{"formula": "Pd3Fe7", "sg": "C2/m, no. 12", "xc": "r2SCAN", "magnetic moment per atom [μB/atom]": 2.18}
{"formula": "Mg5Y3", "sg": "I4/mmm", "xc": "r2SCAN", "density of electronic states g(E) within roughly 0.2 eV on either side of the Fermi level [states/eV per atom]": 0.690}
{"formula": "Ga4C2SSe", "sg": "I-4, no. 82", "xc": "PBEsol", "hole effective mass mh* harmonically averaged over directions [m0]": 0.272, "Hill shear modulus [GPa]": 60.18, "isotropic Young's modulus in the Voigt–Reuss–Hill (VRH) scheme [GPa]": 152.9, "elastic stiffness coefficient c11 [GPa]": 167.6, "elastic stiffness coefficient c12 [GPa]": 79.49}
{"formula": "GeCSn6", "sg": "Cmm2, no. 35", "xc": "AM05", "remark": "doubtful", "density of electronic states g(E) within roughly 0.2 eV on either side of the Fermi level [states/eV per atom]": 0.253}
{"formula": "Ca4Ti3O10", "sg": "I4/mmm, no. 139", "case": "pressure: 5 GPa", "xc": "HSE06", "cell volume per atom [Å³/atom]": 11.5}
{"formula": "Ag2CdSiSTe3", "sg": "P1, no. 1", "case": "P1-ordered, unlike-pair fraction 50%", "xc": "r2SCAN", "hole effective mass mh* harmonically averaged over directions [m0]": 0.384, "total energy minus that of the Cm configuration in which 67% of pairs are unlike [meV per atom]": 3.633}
{"formula": "C6H14N4O6", "sg": "P2_1/c, no. 14", "case": "ε_biax = +1.5% in the (100) plane", "xc": "r2SCAN+D3(BJ)", "computed min. direct gap [eV]": 3.565}
{"formula": "MnWS2Se2", "sg": "P-3m1, no. 164", "xc": "r2SCAN+rVV10", "density of electronic states g(E) within roughly 0.2 eV on either side of the Fermi level [states/eV per atom]": 0.319, "near-EF spin polarization [%]": 23.16, "largest on-site spin moment [μ_B]": 3.203}